Computed values

We ran PBEsol on a (100)-oriented slab of intermetallic ZrPd2Cu (approximately 8 Å in thickness, {110}-oriented in the parent tetragonal frame, nickel in place of the outermost copper) and found that its mean nearest-neighbour distance is 2.679 Å, its thickness between the outermost atoms is 5.861 Å and its nearest-neighbor distance between a substituted site and the rest of the film is 2.613 Å.
We ran r2SCAN on the (100) facet of Ca2Hf3O8 (calcium hafnium oxide) (space group C2/m) (thickness t = 15.7 Å) and found that its mean nearest-neighbour distance is 2.088 Å, its z_max − z_min of the slab's atomic positions is 14.39 Å and its minimum nearest-neighbour distance is 2.023 Å.
When the (110) surface of Heusler MgNi2In (space group Fm-3m) (4.3 Å film) is calculated with r2SCAN, the mean nearest-neighbour distance is 2.538 Å, the z_max − z_min of the slab's atomic positions is 2.838 Å and the minimum nearest-neighbour distance is 2.515 Å.
When the (010) facet of LuSeO3Cl (space group Pnma) (thickness t = 10.2 Å) is calculated with HSE06, the mean nearest-neighbour distance is 1.931 Å, the z_max − z_min of the slab's atomic positions is 9.310 Å and the minimum nearest-neighbour distance is 1.658 Å.
When a (110)-oriented slab of HfO2 (hafnium oxide) (~11 Å thick, outermost O replaced by S) is calculated with PBEsol, the mean nearest-neighbour distance is 2.118 Å, the thickness between the outermost atoms is 10.99 Å and the nearest-neighbor distance between a substituted site and the rest of the film is 2.444 Å.
When the (10-10) surface of Hf2NbC3 (space group P-3m1) (8.4 Å film) is calculated with r2SCAN, the mean nearest-neighbour distance is 2.145 Å, the z_max − z_min of the slab's atomic positions is 7.097 Å and the minimum nearest-neighbour distance is 2.043 Å.
We ran PBEsol on the (110) surface of GdNbO4 (space group C2/c) (4.8 Å film) and found that its mean nearest-neighbour distance is 1.931 Å, its z_max − z_min of the slab's atomic positions is 4.089 Å and its minimum nearest-neighbour distance is 1.814 Å.
When the (001) facet of intermetallic Fe2Pt2Ni5 (space group C2/m) (thickness t = 18.7 Å) is calculated with PBEsol, the mean nearest-neighbour distance is 2.452 Å, the z_max − z_min of the slab's atomic positions is 16.56 Å and the minimum nearest-neighbour distance is 2.406 Å.
When the (100) surface of NaMg2AlSe4 (space group I-42m) (15.7 Å film) is calculated with HSE06, the mean nearest-neighbour distance is 2.480 Å, the z_max − z_min of the slab's atomic positions is 15.44 Å and the minimum nearest-neighbour distance is 2.329 Å.
When a (100)-oriented slab of intermetallic BaPdInSn2 (around 10 Å in thickness, indices relative to the ordered structure's axes, outermost In exchanged for Al) is calculated with PBEsol, the mean nearest-neighbour distance is 2.805 Å, the thickness between the outermost atoms is 7.339 Å and the nearest-neighbor distance between a substituted site and the rest of the film is 2.464 Å.
When the (110) facet of intermetallic CuAl5 (space group Pmmm) (thickness t = 6.7 Å) is calculated with r2SCAN, the mean nearest-neighbour distance is 2.707 Å, the z_max − z_min of the slab's atomic positions is 4.594 Å and the minimum nearest-neighbour distance is 2.617 Å.
When the (100) surface of CrB-type NbB (space group Cmcm) (6.6 Å film) is calculated with r2SCAN, the mean nearest-neighbour distance is 2.062 Å, the z_max − z_min of the slab's atomic positions is 4.827 Å and the minimum nearest-neighbour distance is 1.770 Å.
When the (11-20) facet of La2CuSi (lanthanum copper silicide) (space group R3m) (thickness t = 4.2 Å) is calculated with r2SCAN, the mean nearest-neighbour distance is 2.601 Å, the z_max − z_min of the slab's atomic positions is 2.614 Å and the minimum nearest-neighbour distance is 2.362 Å.
We ran r2SCAN on the (110) facet of AgBO2 (space group I-42d) (thickness t = 14.8 Å) and found that its mean nearest-neighbour distance is 1.688 Å, its z_max − z_min of the slab's atomic positions is 14.09 Å and its minimum nearest-neighbour distance is 1.341 Å.
We ran PBEsol on the (110) surface of FeCo3Ga2 (space group P4/mmm) (6.0 Å film) and found that its mean nearest-neighbour distance is 2.393 Å, its z_max − z_min of the slab's atomic positions is 4.417 Å and its minimum nearest-neighbour distance is 2.348 Å.
We ran r2SCAN on the (10-10) facet of Sc2SiSe (space group R-3m) (thickness t = 10.9 Å) and found that its mean nearest-neighbour distance is 2.625 Å, its z_max − z_min of the slab's atomic positions is 10.10 Å and its minimum nearest-neighbour distance is 2.478 Å.
We ran r2SCAN on the (101) facet of Hf5Te4 (hafnium telluride) (space group I4/m) (thickness t = 7.0 Å) and found that its mean nearest-neighbour distance is 2.833 Å, its z_max − z_min of the slab's atomic positions is 5.838 Å and its minimum nearest-neighbour distance is 2.769 Å.
When the (001) surface of Ba4PbAt4 (space group C2/m) (10.6 Å film) is calculated with HSE06, the mean nearest-neighbour distance is 3.485 Å, the z_max − z_min of the slab's atomic positions is 8.847 Å and the minimum nearest-neighbour distance is 3.333 Å.
We ran HSE06 on the (100) surface of Cd2Hg2ZnTe5 (space group I-4m2) (4.5 Å film) and found that its mean nearest-neighbour distance is 2.709 Å, its z_max − z_min of the slab's atomic positions is 2.904 Å and its minimum nearest-neighbour distance is 2.579 Å.
When the (010) surface of CsRb4F5 (space group C2/m) (4.0 Å film) is calculated with HSE06, the mean nearest-neighbour distance is 2.620 Å, the z_max − z_min of the slab's atomic positions is 2.547 Å and the minimum nearest-neighbour distance is 2.606 Å.
When the (100) facet of Ca2BeN2 (calcium beryllium nitride) (space group I4/mmm) (thickness t = 3.5 Å) is calculated with r2SCAN, the mean nearest-neighbour distance is 1.805 Å, the z_max − z_min of the slab's atomic positions is 2.479 Å and the minimum nearest-neighbour distance is 1.533 Å.
When the (100) surface of CaPdGa2Ge (space group I4mm) (4.1 Å film) is calculated with r2SCAN, the mean nearest-neighbour distance is 2.580 Å, the z_max − z_min of the slab's atomic positions is 3.129 Å and the minimum nearest-neighbour distance is 2.471 Å.
When the (010) surface of ZrIrGa2 (space group Cmcm) (9.7 Å film) is calculated with r2SCAN, the mean nearest-neighbour distance is 2.602 Å, the z_max − z_min of the slab's atomic positions is 7.434 Å and the minimum nearest-neighbour distance is 2.525 Å.
We ran r2SCAN on the (001) facet of Nb5Se4 (niobium selenide) (space group I4/m) (thickness t = 5.1 Å) and found that its mean nearest-neighbour distance is 2.608 Å, its z_max − z_min of the slab's atomic positions is 3.781 Å and its minimum nearest-neighbour distance is 2.542 Å.
When the (100) surface of MgLaZnIn2 (space group I-4m2) (9.0 Å film) is calculated with r2SCAN, the mean nearest-neighbour distance is 2.796 Å, the z_max − z_min of the slab's atomic positions is 6.455 Å and the minimum nearest-neighbour distance is 2.617 Å.
We ran HSE06 on the (010) facet of CaO2 (calcium oxide) (space group C2/c) (thickness t = 8.9 Å) and found that its mean nearest-neighbour distance is 1.746 Å, its z_max − z_min of the slab's atomic positions is 7.553 Å and its minimum nearest-neighbour distance is 1.451 Å.
We ran r2SCAN on the (100) facet of BaIrNiSi2 (barium iridium nickel silicide) (space group I-4m2) (thickness t = 6.0 Å) and found that its mean nearest-neighbour distance is 2.491 Å, its z_max − z_min of the slab's atomic positions is 5.056 Å and its minimum nearest-neighbour distance is 2.166 Å.
When the (10-11) facet of intermetallic Ti7Co6 (space group R-3m) (thickness t = 12.5 Å) is calculated with r2SCAN, the mean nearest-neighbour distance is 2.423 Å, the z_max − z_min of the slab's atomic positions is 11.79 Å and the minimum nearest-neighbour distance is 2.352 Å.
When the (010) surface of Rb2In2As2O (space group C2/m) (6.4 Å film) is calculated with HSE06, the mean nearest-neighbour distance is 2.471 Å, the z_max − z_min of the slab's atomic positions is 4.800 Å and the minimum nearest-neighbour distance is 2.007 Å.
We ran PBEsol on a (11-20)-oriented slab of intermetallic FePt2Au (~8 Å thick, outermost Au replaced by Cu) and found that its mean nearest-neighbour distance is 2.538 Å, its thickness between the outermost atoms is 6.574 Å and its nearest-neighbor distance between a substituted site and the rest of the film is 2.564 Å.
We ran HSE06 on the (100) surface of CaMgGe (space group P4/nmm) (13.1 Å film) and found that its mean nearest-neighbour distance is 2.819 Å, its z_max − z_min of the slab's atomic positions is 11.18 Å and its minimum nearest-neighbour distance is 2.607 Å.
When the (111) facet of Pd2Ni6N (palladium nickel nitride) (space group Fm-3m) (thickness t = 4.2 Å) is calculated with r2SCAN, the mean nearest-neighbour distance is 2.016 Å, the z_max − z_min of the slab's atomic positions is 2.410 Å and the minimum nearest-neighbour distance is 1.848 Å.